the reaction Ru(PhEt)(chd)* → Ru(cyclo[CH2CHCHCHCHCH])(PhEt)* + H* on Ru(0001) precovered with 10.1 H per nm² (1.59 nm² cell, PhEt: ethylbenzene, chd: 1,3-cyclohexadiene) was studied in RPBE//rev-vdW-DF2 (remark: the search may have missed a lower arrangement of the layer; any barrier to entering the layer is left out), where its transition-state level on the energy profile, with the gas-phase reactant as zero equals 1.48 eV.
Within RPBE, a pseudomorphic W overlayer on Pt(111) (remark: the same calculation in r2SCAN+rVV10 missed its lab check on wetting) is found to have an incremental formation energy per atom of layer 1 vs. unstrained bulk metal (negative values indicate wetting) of 0.49 eV, an energy change per atom on transferring metal from its unstrained bulk to monolayer 2 of 0.28 eV, an energy change per atom on transferring metal from its unstrained bulk to monolayer 3 of 0.35 eV, a change in surface energy on adding the first monolayer, relative to the bulk metal of 1.13 J/m2, a binding energy per atom of the first monolayer relative to free atoms (positive = bound) of 7.17 eV and an E_buried − E_overlayer per film atom, for the first monolayer under the top substrate layer of -1.15 eV.
Within ωB97M-V//ωB97X-D3(BJ), the gas-phase ion-pair formation e⁻ + ZnMe(dmae) → Zn(dmae)⁺ + CH3⁻ + e⁻ (dmae: 2-dimethylaminoethoxo) (remark: not checked against measurements) is found to have a 0 K thermochemical threshold energy of 9.73 eV.
Within LC-ωPBE-D3(BJ)/SMD//B3LYP-D4, attack by H2O2, with retention of its O–O bond, that ruptures the Ge–O bond of a GeF3-OGe(OH)3 cluster representing GeO2 in aqueous medium (3 additional explicit water molecules, 1 M etchant, associative mechanism) (remark: this method missed its lab check) is found to have an activation free energy at 25 °C (largest rise from the reactants or any earlier minimum) of 40.2 kJ/mol and a common logarithm of the transition-state theory (TST) rate per bond per second in 1 molar etchant at 25 °C of 5.7.